Calculated properties

Formula	Space group	Case	Theory	Remark	Result
rock-salt TaC	-	tungsten substitutional on tantalum	GGA-PBEsol	not checked against measurements	change in formation energy at a hydrostatic volume change of -1.5% -49 meV; change in formation energy at a hydrostatic volume change of +1.5% 48 meV; change in formation energy at -2% biaxial strain in the (001) plane -114 meV; change in formation energy at +2% biaxial strain in the (001) plane 103 meV; change in formation energy at -1% strain under uniaxial stress along [100] -22 meV; change in formation energy at +1% strain under uniaxial stress along [100] 24 meV
cubic diamond (C)	-	nitrogen substitutional neighboring a magnesium substitutional, charge +1, spin 1, about C3v symmetry, nucleus: C with 4 C at 1.53 to 1.54 Å, 3.7 Å from the atom with the most spin, mean of 6 alike	HSE	-	isotropic ¹³C hyperfine coupling a 2.59 MHz; axial ¹³C hyperfine coupling b (A∥ = a + 2b) 0.80 MHz; net spin on the atom (in its Voronoi cell) 0.009 electrons; net s spin on the atom (in its PAW sphere) 0.001 electrons; net p spin on the atom (in its PAW sphere) 0.006 electrons
β-Ga2O3	C2/m	iron substitutional on gallium neighboring a beryllium substitutional on gallium, charge -1, spin 5/2, on the Ga site with 4 O at a mean 1.84 Å and the Ga site with 6 O at a mean 2.00 Å, about C1 symmetry, nucleus: O with 2 Ga at 1.83 Å and 1 Fe at 1.97 Å, 1.97 Å from the atom with the most spin	r2SCAN on HSE06 geometries	in a test radical the isotropic part was over 25% off the all-electron value	isotropic ¹⁷O hyperfine coupling a -18.3 MHz; axial ¹⁷O hyperfine coupling b (A∥ = a + 2b) -2.03 MHz
MoP	P-6m2	free-standing 1.11 nm thick (0001) film, 7 atomic planes, Mo termination on each side, ordered Cl adsorption on the top surface at 5.5 atoms nm⁻², [1-100] transport at 300 K	RPBE on rescaled r2SCAN geometries	not checked against measurements; the adsorbed atoms are so close that they probably repel and overlap	ballistic conductance per width 9.34 G₀/nm; ballistic conductance per cross-sectional area 0.647 ×10¹⁵ S/m²; ratio to the bulk's ballistic conductance per area 1.08; ratio to the bulk's conductivity (at the same constant relaxation time) 0.500; ratio to the clean film's ballistic conductance (along the same crystal direction) 0.990
Ir	Fm-3m	cleavage through a sheet of interstitial H in the (100) plane, hydrogen sheet concentration 27.08/nm², equivalent to 2 in each primitive planar cell, neutral supercell, split at an interlayer distance of 1.92 Å	PBEsol on rescaled r2SCAN geometries	the guests by themselves already part the crystal	change in the relaxed work of separation per H atom (its segregation energy from the crystal to the new surface, negative if it embrittles) -1.51 eV; relative change in the relaxed work of separation (from the pure crystal's) -98.7 %
layered hexagonal phase of AlN containing calcium at 16.7% and hafnium at 16.7% of the cation sites, constrained to stay flat	-	in-plane lattice fixed to that of wurtzite (0001) at +2% biaxial strain, one Al32Ca8Hf8N48 special quasirandom structure	HSE06 on r2SCAN+rVV10 geometries	not checked against measurements	highest filled level relative to the wurtzite film's (aligned at the anions) 0.43 eV; lowest empty level relative to the wurtzite film's (aligned at the anions) -0.57 eV
ZB GaAs	-	hydrogen in an interstitial position neighboring a nitrogen substitutional on arsenic, charge 0, C3v symmetry, local vibrational mode: the 4th highest of 4	r²SCAN	-	harmonic wavenumber 406 cm-1; harmonic wavenumber (D in place of the defect's H) 394 cm-1; harmonic wavenumber (¹⁵N in place of ¹⁴N at the defect's N) 394 cm-1
sp²-hybridized amorphous BN	-	reaction B-N + HBr → B-Br + H-N of one molecule with one B-N bond, in the pre-reaction complex at one representative 1.44 Å B–N bond, attacked B coordinated by 3 N, leaving N by 3 B at 110° and 119° to that bond	r2SCAN+rVV10	the glass is a bond-switching model	distance from the attacked B to the leaving N 1.44 Å; distance from the attacked B to the molecule's Br 4.18 Å; distance from the molecule's Br to the transferred H 1.43 Å; distance from the leaving N to the transferred H 5.58 Å
bixbyite In2O3	-	gold substitutional on indium, charge +1, spin 1/2, on the In site with 6 O at a mean 2.18 Å, about Ci symmetry, nucleus: O with 3 In at 2.13 to 2.20 Å and 1 Au at 2.27 Å, 2.27 Å from the atom with the most spin, mean of 2 alike	HSE	this charge is never the stable one	isotropic ¹⁷O hyperfine coupling a -81.7 MHz; axial ¹⁷O hyperfine coupling b (A∥ = a + 2b) -39.5 MHz; quadrupole coupling eQVzz/h of ¹⁷O -3.34 MHz; field-gradient asymmetry η 0.58; net spin on the atom (in its Voronoi cell) 0.244 electrons; net s spin on the atom (in its PAW sphere) 0.011 electrons
clean Ge(100)-p(2×2) with buckled dimers	-	band of the antisymmetric C-H stretch of CH3 bonded to N (the lower in wavenumber of 2 such; 2 modes per cell) at the reacting site after the step Hf(NMe2)4 → Hf(NMe2)3* + NMe2*, 1.3 nm² supercell	GGA-PBEsol	another conformer than in r2SCAN+rVV10; the product may have lower forms	harmonic wavenumber (intensity-weighted mean) 2906 cm-1
Q³ α-cristobalite SiO2(101) surface (4.9 SiOH nm⁻²)	-	band of the bend of SH bonded to Mo (one mode per cell) at the reacting site after the step O-MoCl4* + H2S → O-MoCl3(SH)* + HCl (earlier: MoCl5 binds at O-H and loses Cl as HCl), 1.6 nm² supercell	rev-vdW-DF2	not checked against measurements; the product may have lower forms	infrared intensity (per cell, field normal to the surface) 1.3 km/mol
HfO2/SiO2/Si0.5Ge0.5(001) (channel strained to Si)	-	O atom (bonded to 2 Si at 1.61 to 1.63 Å with an angle of 147°; 2.6 Å into the amorphous SiO2 from the Si0.5Ge0.5/SiO2 interface at the channel's lower face) in a stack	r2SCAN ΔSCF on HSE06 geometries	atoms' shifts narrowly missed their lab check; one small model of the interface; the alloy is an ordered stand-in	core-level O 1s binding-energy shift (relative to the mean line inside the amorphous SiO2 on the channel's upper face) -0.08 eV
gaseous GaMe2(tBu)	-	name: (tert-butyl)dimethylgallium	binary-encounter-Bethe (BEB) theory on G0W0 levels//ωB97X-D3(BJ)	not checked against measurements	electron energy at the peak of the ionization cross section 72 eV
amorphous 1:4:1 indium-gallium-zinc oxide	-	Ga atom (bonded to 4 O; 3.96 Å from the defect) at interstitial H (charge -1; as a hydroxyl; nearest metals Ga at 2.4 Å, In at 2.7 Å, Ga at 3.0 Å, Ga at 3.3 Å and Ga at 3.4 Å)	LAK on r2SCAN geometries	such values missed their lab check; a learned potential made the glass; metals trap two of the electrons, and in HSE06 such forms are almost never as stable as charge +1; includes a lasting rearrangement of the glass	quadrupole coupling C_Q of ⁷¹Ga 29.8 MHz
H/Si(100)-(2×1) with H-Si-Si-H dimers	-	etch step (*Si)2(*SiH)SiH + CF3(g) → (*Si)2(*SiH)Si• + CHF3(g) (CF3• taking H), 1.18 nm² supercell	r2SCAN+rVV10	-	zero-point correction to the activation barrier (from the adsorbed state) -0.05 eV; zero-point correction to the transition-state energy (relative to the separated reactants) -0.05 eV; zero-point correction to the adsorption energy before reaction 0.01 eV; zero-point correction to the reaction energy (from the separated reactants to the separated products) 0.14 eV
the gas-phase ligand exchange Ga(C2H5)3 + In(CH3)3 → Ga(C2H5)2(CH3) + In(C2H5)(CH3)2	-	-	ωB97X-D3(BJ)	-	Ga-C distance (reacting bond in the first reactant) 1.98 Å; Ga-C Mayer bond order (reacting bond in the first reactant) 1.01; Hirshfeld charge on the Ga in the first reactant 0.50 e; In-C distance (reacting bond in the second reactant) 2.15 Å; In-C Mayer bond order (reacting bond in the second reactant) 1.03; Hirshfeld charge on the In in the second reactant 0.60 e
the first intermediate in the aqueous cleavage of the Si-N bond of SiH(OH)2-NHSiH3 (a cluster model of silicon nitride) by HF2⁻ with NH4⁺	-	3 further explicit waters, etchant at 1 mol/L, its parts already together, associative path; at this point: adduct	ωB97M-V/SMD//B3LYP-D4	-	Si-N Wiberg bond order (bond to the leaving group) 0.76; intrinsic atomic orbital charge on the central Si 1.62 e; intrinsic atomic orbital charge on the leaving N -1.18 e; Si-F Wiberg bond order (new bond) 0.44
hexagonal MoTe2	-	tin substitutional on molybdenum	r2SCAN+rVV10 with HSE06 band edges	a charge may not be stable	transition level above valence band (-1/-2) 0.96 eV; transition level below conduction band (-1/-2) 0.23 eV
4H-SiC	-	magnesium substitutional on silicon neighboring a magnesium substitutional on silicon, ground-state configuration in each charge state	HSE	the spin is unsure; not checked against measurements	transition level above valence band (0/-1) 0.69 eV; pressure coefficient of the transition level's height above the valence band (0/-1) 1 meV/GPa; pressure coefficient of the transition level's depth below the conduction band (0/-1) 1 meV/GPa
polar orthorhombic (Pca21) HfO2 with La on 6.25% of the cation sites and compensating vacancies on 1.56% of the O sites	-	ε = -2% (biaxial), (111) film, Hf30La2O63 SQS supercell, uniform P reversal along the tetragonal-mediated path	LDA	not checked against measurements	switching barrier 65.2 meV per formula unit; energy of the reversed state relative to the start, with the dopants left in place 50.5 meV per formula unit; spontaneous polarization (half the charge switched along c) 51.1 μC/cm²
FeF3(01-12) at its fivefold site	-	top Fe atom (originally bonded to 5 F) carrying 2 CH3 (the surface has 2 F fewer), 1.33 nm² cell	r2SCAN+rVV10	a state may be metastable; its electronic state is in doubt	Bader charge of the Fe atom 1.75 e; total Bader charge of the ligands -0.10 e; outward displacement of the Fe atom 0.33 Å; length of the Fe atom's shortest bond to the surface 1.92 Å; number of the Fe atom's remaining bonds to the surface 4
amorphous 10:1:1 indium-gallium-zinc oxide	-	O atom (bonded to 3 In; to 4 In without the defect; 1.89 Å from the defect) at interstitial H (charge +1; as a hydroxyl; nearest metals In at 2.8 Å, In at 2.9 Å, In at 2.9 Å, In at 3.0 Å and In at 3.0 Å)	HSE06 on r2SCAN geometries	such values missed their lab check; a learned potential made the glass; includes a lasting rearrangement of the glass	quadrupole coupling C_Q of ¹⁷O 4.69 MHz
monoclinic HfO2	-	tantalum substitutional on hafnium neighboring a carbon substitutional on oxygen, charge -2, spin 1/2, on the O site with 4 Hf at a mean 2.20 Å, about C1 symmetry, nucleus: C with 1 Ta at 2.03 Å and 3 Hf at 2.14 to 2.19 Å, part of the defect, 2.03 Å from the atom with the most spin	HSE	-	isotropic ¹³C hyperfine coupling a -13.5 MHz; axial ¹³C hyperfine coupling b (A∥ = a + 2b) 2.79 MHz; net spin on the atom (in its Voronoi cell) 0.013 electrons; net s spin on the atom (in its PAW sphere) -0.002 electrons; net p spin on the atom (in its PAW sphere) -0.009 electrons
amorphous In-Ga-O with In:Ga = 1:5	-	In atom (bonded to 6 O at 2.10 to 2.31 Å), undefected host, quenched structure no. 6	HSE06 on r2SCAN geometries	such values missed their lab check, which had only other elements; a learned potential made the glass; the sign means little, as η is near 1	quadrupole coupling C_Q of ¹¹⁵In -166 MHz